First-principles data

SOGGA11 gives orthorhombic YTeBr (Pmmn, orthorhombic) (remark: doubtful: it includes the strain energy of another functional's geometry) a formation energy of -1.75 eV/atom.
RPA@r2SCAN predicts that MgScAu2Si2 (P-6m2) has a formation energy of -0.51 eV/atom.
DFT-PBEsol gives tetragonal Ta2CO (P4/mmm, tetragonal) (cell parameters taken from Zr2CO) a frequency of the lowest Γ-point optical mode (negative values denote imaginary frequencies) of -204.8 1/cm.
DFT-PBEsol predicts that NbMo7 (Im-3m) has a frequency of the lowest Γ-point optical mode (negative values denote imaginary frequencies) of 154.1 1/cm, a λe-ph of 0.338 and an electronic MFP λe (T = 300 K) of 15.27 nm.
r2SCAN+rVV10+SOC predicts that monoclinic Ga2InN2Sb (Cm, monoclinic) has a volume of 18.7 Å^3/atom.
DFT-HSE06 gives tetragonal intermetallic PtFe2Pd (P4/mmm, tetragonal) a magnetization M of 1.82 μB/atom.
LDA (VWN) predicts that tetragonal DyIrSi3 (dysprosium iridium silicide) (I4mm, tetragonal) has a magnetization M of 0.93 μB/atom.
rVV10 predicts that trigonal SnPt2Se6 (tin platinum selenide) (P-3m1, trigonal) (ε_biax = +1.5% in the (0001) plane) has a volume of 23.6 Å^3/atom.
DFT-PBEsol predicts that Pb4SSeTe2 (R3m) has a formation energy of -0.45 eV/atom.
DFT-HSE06 predicts that orthorhombic MgCd2Se3 (magnesium cadmium selenide) (Cmc21, orthorhombic) (ε_biax = +2% in the (001) plane) has a lattice parameter a of 13.17 Å, a lattice constant b of 7.602 Å, a lattice parameter c of 6.887 Å, a ρ_calc of 4.684 g/cm^3, a ⟨dNN⟩ of 2.622 Å and a shortest bond length from Cd to its first coordination sphere of 2.673 Å.
DFT (LDA) gives cubic intermetallic V2MoCr (F-43m, cubic) (ε_biax = -1.5% in the (001) plane) a volume of 12.5 Å^3/atom.
DFT (LDA) gives 3C-silicon carbide (+1.5% shear, axes [110] and [001]) a computed direct gap Eg,dir of 4.449 eV. When unstrained SiC (3C, F-43m) is measured, the smallest direct gap is 6.0 eV (298 K).
DFT-r2SCAN predicts that monoclinic La3P2S (C2/m, monoclinic) has a lattice parameter a of 7.371 Å, a lattice constant b of 4.254 Å, a lattice parameter c of 10.40 Å, a ρ_calc of 5.202 g/cm^3, a ⟨dNN⟩ of 2.979 Å and an average distance d_avg from S to the 6 nearest atoms of 3.037 Å.
PET-OMat-S (machine-learned potential) gives monoclinic ordered NbAs0.25P0.75 (C2, monoclinic) (ε_biax = +1.5% in the (001) plane) a frequency of the lowest Γ-point optical mode (negative values denote imaginary frequencies) of 141.4 1/cm.
AM05 predicts that zincblende magnesium selenide (at 1.5 GPa) has a volume of 26.2 Å^3/atom.
DFT-HSE06 gives rhombohedral Mg2PH (R-3m, rhombohedral) a volume of 14.4 Å^3/atom.